DFT results

With r2SCAN+rVV10, we obtain for the reaction PH3(g) + CH3* → PH2* + CH4(g) (exchange with a surface group; the molecule's H atom bonds to the surface group's C atom, and the rest of the molecule stays on the surface) at a surface Al atom on otherwise clean (110)-oriented AlAs surface (with an H-terminated As neighbour, 1.36 nm² supercell) (remark: not checked against measurements) an adsorption energy before reaction (negative if bound) of -1.12 eV, a reaction energy (from the separated reactants to the separated products) of -0.60 eV, a reaction energy (from the separated reactants to the adsorbed products, before desorption) of -0.87 eV and a desorption energy of the gaseous product of 0.27 eV. With ωB97M-V/SMD//B3LYP-D4, we obtain for the aqueous-phase attack of the OH⁻ ion that cleaves the Si–N bond of SiF<sub>3</sub>-NH<sub>2</sub> (a cluster representing silicon nitride) (with 3 extra explicit water molecules and 1 M etchant, via an associative route) (remark: this method missed its lab check; ωB97M-V's Si-N barriers are far below those from measured etch rates) a gas-phase electronic part of the Gibbs energy barrier at 25 °C of -82.6 kJ/mol, a continuum solvation part of the Gibbs energy barrier at 25 °C of 58.7 kJ/mol, a zero-point part of the Gibbs energy barrier at 25 °C of 9.4 kJ/mol, a thermal enthalpy part of the Gibbs energy barrier at 25 °C of -2.4 kJ/mol and an entropic (-TΔS) part of the Gibbs energy barrier at 25 °C of 56.5 kJ/mol. With transition-state theory on r2SCAN+rVV10, we obtain for one He atom in amorphous TiO2 (at one cell's bottleneck, in a ring of 6 Ti and 6 O atoms, centred 1.34 Å from the nearest atom of the undisturbed glass, closest contact He to O 2.02 Å) (remark: not checked against measurements; a learned potential made the glass; bonds of the glass change; uncertain by an order of magnitude or more; a real film may be far more permeable) a log10 of the permeability in mol/(m s Pa) (that cell's, dilute gas, 25 °C) of -38.9, a log10 of the permeability in mol/(m s Pa) (that cell's, dilute gas, 200 °C) of -29.5 and a log10 of the permeability in mol/(m s Pa) (that cell's, dilute gas, 400 °C) of -24.7. Calculations on solid Sn(Me)Cl3 (molecular crystal, space group Pna21) with rev-vdW-DF2 (remark: this method missed its lab check on differences between like compounds) yield a change in zero-point energy on sublimation of -2.8 kJ/mol. Calculations on the gas-phase reaction PH2(iBu) → PH2 + iBu with CCSD(T)//PBE0-D3(BJ) yield a bond dissociation enthalpy at 298 K of 289.7 kJ/mol. Calculations on gaseous WCl5(NCMe)⁻ (triplet, anion of: (acetonitrile)pentachlorotungsten) with ωB97X-D3(BJ) yield a largest Cl-W-N angle of 180 degrees. Calculations on the aqueous cleavage of the Si-C bond of Si(OH)3-CH2SiH3 (a cluster model of SiC or SiCO) by HF (1 further explicit water, etchant at 1 mol/L, dissociative path) with LC-ωPBE-D3(BJ)/SMD//B3LYP-D4 (remark: this method missed its lab check; the change with temperature is unreliable) yield a log10 of the Eyring rate per bond in s⁻¹ (80 °C, 1 mol/L of etchant) of -12.8. With transition-state theory with Eckart tunneling on PBE0-D3(BJ)//ωB97X-D3(BJ), we obtain for the gas-phase reaction MoF6 + Si(CH3)(OSiH3)3 → Mo(CH3)F5 + SiF(OSiH3)3 (second reactant: a molecular model of a methyl; surface modeled: a low-k organosilicate) (remark: not checked against measurements) a log10 of the rate constant in cm³ molecule⁻¹ s⁻¹ (100 °C, high-pressure limit) of -44.5, a log10 of the rate constant in cm³ molecule⁻¹ s⁻¹ (200 °C, high-pressure limit) of -38.5, a log10 of the rate constant in cm³ molecule⁻¹ s⁻¹ (300 °C, high-pressure limit) of -34.6 and a log10 of the rate constant in cm³ molecule⁻¹ s⁻¹ (400 °C, high-pressure limit) of -31.8. Calculations on h-BN-like bulk Al<sub>0.67</sub>Sc<sub>0.33</sub>N (layers kept flat) with 2.08% cation-site Be and 2.08% anion-site O substitution (σ = 0, single SQS configuration, Al<sub>31</sub>Sc<sub>16</sub>BeN<sub>47</sub>O) with HSE06 on r2SCAN+rVV10 geometries (remark: not checked against measurements) yield an energy relative to the wurtzite phase of 81.4 meV per formula unit. Calculations on Sc_Si at the (110) APB in SiC (space group F-43m) (after in-plane rigid-body translation from the ideal configuration, in the -1 charge state) with HSE06 on r2SCAN geometries (remark: not checked against measurements; the reference site may not be converged) yield a segregation energy (on the site nearest the fault plane, negative if bound) of 0.778 eV and a segregation energy (on the lowest site near the fault, negative if bound) of -0.450 eV. With RPBE//rev-vdW-DF2, we obtain for the decomposition of surface-bound SiH<sub>2</sub>F<sub>2</sub> to surface-bound SiH<sub>2</sub>F and fluorine adatom on Mo(321) (remark: it probably has a faster way to split; further bonds break past the saddle) an activation barrier from the adsorbed reactant of 0.29 eV and an energy of the transition state relative to the gas-phase reactant of -1.06 eV. With detailed balance with unit sticking on r2SCAN+rVV10//rev-vdW-DF2, we obtain for AlHBr2 adsorbed on Al-terminated Al3Ta(110) (remark: the same calculation in rev-vdW-DF2 missed its lab check on binding energies) a log10 of the desorption rate constant in s⁻¹ (200 °C) of -9.0, a log10 of the desorption rate constant in s⁻¹ (300 °C) of -4.5 and a log10 of the desorption rate constant in s⁻¹ (400 °C) of -1.3. Calculations on a Zn atom (bonded to 4 O; 3.49 Å from the defect) at an O vacancy holding one H (charge +1; as H on metal; the missing O was bonded to 1 In and 3 Zn; nearest metals Zn at 1.9 Å, In at 2.1 Å, Zn at 2.3 Å, Zn at 2.8 Å and Zn at 3.2 Å) in amorphous In-Zn-O with In:Zn = 1:3 with HSE06 on r2SCAN geometries (remark: such values missed their lab check; a learned potential made the glass) yield a quadrupole coupling C_Q of ⁶⁷Zn of 29.7 MHz. Calculations on Sc-substituted wurtzite AlN (27.1% cation-site substitution) ((0001) film, biaxial strain ε = -1%, one quasi-random cation arrangement in an Al<sub>35</sub>Sc<sub>13</sub>N<sub>48</sub> cell) with DFT-PBEsol (remark: not checked against measurements) yield a static permittivity perpendicular to c (at fixed strain) of 9.58 and a static permittivity along c (at fixed strain) of 12.26. Calculations on the acid attack by aqueous H<sub>3</sub>O⁺ that hydrolyzes the Si-O bond of the Si oxynitride model cluster Si(NHSiH<sub>3</sub>)<sub>2</sub>(OH)-OSiH<sub>3</sub> (with 3 extra explicit water molecules and 1 M etchant, via an associative route) with PBE0-D3(BJ)/SMD//B3LYP-D4 (remark: this method missed its lab check) yield a Gibbs energy of the reactant complex relative to the separated reactants (25 °C) of 21.2 kJ/mol, a Gibbs energy of the first transition state relative to the separated reactants (Si-O forms, 25 °C) of 52.5 kJ/mol, a Gibbs energy of the first intermediate relative to the separated reactants (adduct, 25 °C) of 31.9 kJ/mol, a Gibbs energy of the second transition state relative to the separated reactants (3 H transfers, 25 °C) of 57.0 kJ/mol, a Gibbs energy of the second intermediate relative to the separated reactants (adduct, 25 °C) of 4.8 kJ/mol and a Gibbs energy of the third transition state relative to the separated reactants (Si-O forms, 25 °C) of 53.4 kJ/mol. Calculations on the gas-phase DEA reaction ZrHCl<sub>3</sub> + e⁻ → ZrHCl<sub>2</sub> + Cl⁻ with B2GP-PLYP-D3(BJ)//ωB97X-D3(BJ) (remark: not checked against measurements) yield a thermochemical threshold energy at 0 K of 1.62 eV. Calculations on an O atom (bonded to 1 In and 2 Ga; 3.15 Å from the defect) at an O vacancy holding one H (charge +1; as H on metal; the missing O was bonded to 3 In; nearest metals In at 1.9 Å, In at 2.2 Å, In at 2.3 Å, Ga at 2.9 Å and Ga at 3.5 Å) in InGaZnO<sub>4</sub> quenched into the amorphous state at 3 K ps⁻¹ with DFT-r2SCAN (remark: not checked against measurements; a learned potential made the glass; without the cell's charged background, about 0.2 eV higher per unit of positive charge; with the core hole its sign may differ) yield an initial-state O 1s binding-energy shift (relative to its element's mean in the defect-free film) of -0.28 eV and an initial-state O 1s binding-energy shift (relative to the same atom without the defect) of 0.29 eV. With RPBE, we obtain for interstitial F at the metastable form of the coincidence interface of Al-terminated θ-CuAl2(001) with Ta-terminated WC-type TaN(0001) (1 solute per 1.08 nm², 3:15 surface unit cell match, twist angle 15°, TaN strain 0.1% and -3.7%) (remark: the same calculation in r2SCAN missed its lab check; an idealized interface, with no sites tried inside the TaN; the clean interface may be only metastable; the conductor would break within itself first; the fracture surfaces are metastable) a Rice-Wang change in the work of separation per solute atom (negative if embrittling) (solute on the TaN fracture surface) of -1.07 eV. With r2SCAN+rVV10, we obtain for a Sn atom (in C6H19N3Sn; bonded to 3 N, and to Si of the surface) of reacted Sn(NMe2)4 (split into C6H19N3Sn (with H from the slab, on Si) and C2H6N (on Si)) on (2×1)-reconstructed Si(100) surface with one Si–OH and one Si–H per dimer, all Si–OH on the same side of the row (surface coverage 0.85 nm⁻²) (remark: other products may be lower) a shortest bond length Sn-N of 2.04 Å, a longest bond length Sn-N of 2.22 Å, a bond length Sn-Si (to the surface) of 2.63 Å and a height above the adsorbate-free surface's top heavy atom of 1.2 Å. Calculations on butanethiol adsorbed on β-Si3N4(0001) with 6.0 Cl and 6.0 NH per nm² (1.50 nm² cell, gas at 10 Pa) with transition-state theory on optB88-vdW//r2SCAN+rVV10 (remark: not checked against measurements) yield a log10 of the equilibrium fractional coverage by the intact molecule, ignoring reactions (250 °C) of -8.4. With rev-vdW-DF2, we obtain for the Rh(C<sub>2</sub>H<sub>5</sub>)(CO)<sub>2</sub>* fragmentation step giving Rh(CO)<sub>2</sub>* + C<sub>2</sub>H<sub>5</sub>* on an Rh(111) slab (remark: this method puts whole depositions too far uphill) a reaction energy (each species adsorbed separately) of 0.14 eV. With HSE06+D3(BJ), we obtain for the H interstitial near the amorphous HfO<sub>2</sub>/monolayer MoS<sub>2</sub> interface (depth of 0.2 Å in amorphous HfO<sub>2</sub> from interface 1, 1 O neighbor(s) in charge state +1, 1 Hf neighbor(s) in charge state -1) (remark: one site in one model; one charge is only metastable; this method missed its lab check) a transition level above valence band of monolayer MoS2 (+1/-1) of 2.72 eV, a transition level below conduction band of monolayer MoS2 (+1/-1) of -0.60 eV, a transition level above valence band of amorphous HfO2 (+1/-1) of 3.54 eV and a transition level below conduction band of amorphous HfO2 (+1/-1) of 2.01 eV. Calculations on a 4-atom Sn cluster on α-cristobalite SiO2(101) with 4.9 F per nm² (lowest flat-lying form) with r2SCAN+rVV10 (remark: the flat form isn't level) yield a shortest Sn-Sn distance within the cluster of 2.81 Å, a shortest distance to a surface F atom of 3.17 Å, a net Bader charge on the cluster of 0.12 e, a net Hirshfeld spin moment on the cluster of 0.0 μB and an adhesion energy against the free cluster frozen in this shape (positive if bound) of 0.42 eV. Calculations on an O atom (bonded to 1 In, 1 Ga and 1 Zn at 1.83 to 2.19 Å) in amorphous In-Ga-Zn oxide (In:Ga:Zn = 4:2:3) (defect-free, quenched sample 5) with DFT-r2SCAN (remark: such values missed their lab check; a learned potential made the glass) yield a quadrupole coupling C_Q of ¹⁷O of 4.68 MHz and a field-gradient asymmetry η of 0.65.